{"formula": "Au-Cu-Zn compound AuCu₂Zn", "case": "(110) thin film, t_film ≈ 9 Å, surface ∥ parent {101}_tet, Cd replacing the outermost Au", "xc": "r2SCAN", "calculated band gap [eV]": 0.00}
{"formula": "Mo-Al compound MoAl₅", "sg": "P6₃22, #182", "xc": "LDA", "density of electronic states g(E) within roughly 0.4 eV on either side of the Fermi level [states/eV per atom]": 0.190}
{"formula": "hafnium tungsten silicide (Hf₂WSi₂)", "sg": "P4/mbm, #127", "case": "(100)-oriented surface, 16.5 Å slab", "xc": "rVV10", "remark": "doubtful: it includes the strain energy of another functional's geometry", "surface energy γ [J/m^2]": 2.64}
{"formula": "ordered Si₁.₅Ge₀.₅C (010)", "sg": "Cm, #8", "case": "6.2 Å slab", "xc": "r2SCAN", "mean nearest-neighbour distance [Å]": 1.763, "slab thickness between the outermost nuclei [Å]": 4.917, "shortest nearest-neighbor distance [Å]": 1.401}
{"formula": "V-Rh-Pt compound V₃Rh₂Pt", "sg": "P4/mmm, #123", "case": "(110)-oriented surface, 3.8 Å slab", "xc": "HSE06", "electron work function [eV]": 4.61}
{"formula": "FeCo2Ga", "sg": "Fm-3m", "case": "Si substituting for Co, 1 in 16", "xc": "PBEsol", "density of electronic states g(E) within roughly 0.4 eV on either side of the Fermi level [states/eV per atom]": 0.627, "spin polarisation near the Fermi level [%]": -35.71, "net magnetic moment of the simulation cell (spin only) [μB]": 40.08, "maximum spin magnetic moment on a single atom [μB]": 2.798}
{"formula": "barium gold indium germanide (BaAuIn₂Ge)", "sg": "I4mm, #107", "case": "(100)-oriented surface, 9.3 Å slab", "xc": "r2SCAN+SOC", "electron work function [eV]": 3.65}
{"formula": "BaInTeO₆", "sg": "P312, #149", "case": "neutral interstitial indium (Inᵢ), 27-atom supercell, elemental reference states", "xc": "optPBE-vdW", "energy of formation [eV]": -5.80}
{"formula": "Y-Sc compound YSc₄", "sg": "I4/m, #87", "xc": "PET-OMAD-S (machine-learned potential)", "lowest Γ-point phonon frequency excluding acoustic modes (imaginary reported as negative) [cm-1]": 121.2}
{"formula": "Hf₃W₃C₄Si₂", "sg": "P3m1, #156", "xc": "MACE-MPA-0 (machine-learned potential)", "stiffness matrix element C44 [GPa]": 142.6, "νH": 0.280}
{"formula": "La-Co-Bi compound La₄CoBi₂", "sg": "I4/mmm, #139", "case": "(100)-oriented surface, 12.4 Å slab", "xc": "PBEsol", "surface energy γ [J/m^2]": 0.77}
{"formula": "Ta8GeS15", "sg": "R3m", "xc": "rVV10", "density of electronic states g(E) within roughly 0.4 eV on either side of the Fermi level [states/eV per atom]": 0.543}
{"formula": "Fe-Co-Pt compound FeCoPt₆", "sg": "Fm-3m, #225", "xc": "EAM (force field)", "speed of sound (longitudinal, polycrystalline) [km/s]": 4.478, "isotropic aggregate VS [km/s]": 2.033, "Debye temperature derived from elastic moduli [K]": 283.7}
{"formula": "Sc6Cd5Si", "sg": "Cmmm", "xc": "N12", "remark": "doubtful: it includes the strain energy of another functional's geometry", "E_f [eV atom⁻¹]": -0.33}
{"formula": "L12 TaIr₃", "sg": "Pm-3m, #221", "case": "manganese substitutional on tantalum (MnTa), on 1 of 8 sublattice sites", "xc": "HSE06", "density of electronic states g(E) within roughly 0.4 eV on either side of the Fermi level [states/eV per atom]": 0.303, "spin polarisation near the Fermi level [%]": 12.68, "net magnetic moment of the simulation cell (spin only) [μB]": 4.376, "maximum spin magnetic moment on a single atom [μB]": 4.295}
{"formula": "Rb₂GeClBr₃", "sg": "Immm, #71", "xc": "rSCAN", "electron effective mass m* [m0]": 0.18}
{"formula": "beryllium phosphide (BeP₂)", "sg": "C2/c, #15", "case": "magnesium substitutional on beryllium (MgBe) (site 2 of 2), on 1 of 8 sublattice sites", "xc": "PBEsol", "calculated largest Eg near the Fermi energy [eV]": 0.557, "calculated gap between the highest occupied and lowest unoccupied levels [eV]": 0.557}
{"formula": "ordered Hf₀.₂₅Zr₀.₇₅Sb₀.₅As₀.₅", "sg": "P3m1, #156", "case": "neutral zirconium vacancy defect (VZr) (site 2 of 3), 32-atom supercell, elemental reference states", "xc": "PBEsol", "energy of formation [eV]": 3.19}
{"formula": "Al₇P₂As₅", "sg": "Imm2, #44", "xc": "HSE06", "a-axis length [Å]": 3.978, "b-axis lattice constant [Å]": 27.84, "c [Å]": 5.616}
{"formula": "Pt-Au-Ga compound PtAuGa₂", "case": "(110) thin film, thickness: approx. 9 Å, indexing: ordered cell", "xc": "r2SCAN", "electron work function [eV]": 4.28}
{"formula": "CuZn₂P₂O₈", "sg": "P-1, #2", "case": "mercury substitutional on zinc (HgZn), on 1 of 4 sublattice sites", "xc": "TASK", "net magnetic moment of the simulation cell (spin only) [μB]": 1.99, "maximum spin magnetic moment on a single atom [μB]": 0.682}
{"formula": "Sr-Mg-Ga-Sn compound Sr₄Mg₄GaSn₃", "sg": "Pm, #6", "xc": "PET-OMat-S (machine-learned potential)", "E_f [eV atom⁻¹]": -0.50}
{"formula": "Ca", "case": "(0001) film, about 13 Å thick", "xc": "WC", "electron work function [eV]": 2.80}
{"formula": "BSe", "case": "neutral antisite boron on the selenium sublattice (BSe) in a sheet, 36-atom simulation cell", "xc": "LDA", "remark": "doubtful", "electron work function [eV]": 5.79}
{"formula": "Ti-Sn compound Ti₃Sn", "sg": "Pm-3m, #221", "case": "rhodium substitutional on titanium (RhTi), on 1 of 24 sublattice sites", "xc": "r2SCAN", "mean dopant–neighbour distance over the 12 closest atoms [Å]": 2.913, "change in cell volume per atom [%]": -0.953}
{"formula": "Fe-Co-Zn compound FeCoZn", "sg": "I4mm, #107", "case": "(100)-oriented surface, 11.4 Å slab", "xc": "r2SCAN", "total magnetic moment per atom [μ_B/atom]": 1.53}
{"formula": "Pd₈ON₁₅", "sg": "P1, #1", "case": "well-separated dopants", "xc": "r2SCAN", "calculated gap between the highest occupied and lowest unoccupied levels [eV]": 0.000}
{"formula": "Ca2Cu3O5", "sg": "Cmmm", "case": "Y substituting for Ca, 1 in 8", "xc": "r2SCAN+D3(BJ)", "ΔE_sub [eV]": -2.08}
{"formula": "MgSnPAs", "sg": "I2₁2₁2₁, #24", "case": "bismuth substitutional on tin (BiSn), on 1 of 8 sublattice sites", "xc": "LDA", "remark": "doubtful: it includes the strain energy of another functional's geometry", "ΔE_sub [eV]": 1.25}
{"formula": "HfGeO₄ (100)", "sg": "P-42₁m, #113", "case": "6.9 Å slab", "xc": "TASK", "ionization potential [eV]": 7.90}
{"formula": "tin platinum selenide (Sn₄PtSe₁₀)", "sg": "P-3m1, #164", "case": "neutral antisite platinum on the tin sublattice (PtSn) (site 1 of 2), 45-atom supercell, elemental reference states", "xc": "HSE06", "remark": "doubtful: it includes the strain energy of another functional's geometry", "energy of formation [eV]": -0.67}
{"formula": "ordered Zr₀.₅Ti₀.₅GeO₄ (010)", "sg": "Cmm2, #35", "case": "9.8 Å slab", "xc": "PBEsol", "ionization potential [eV]": 7.12}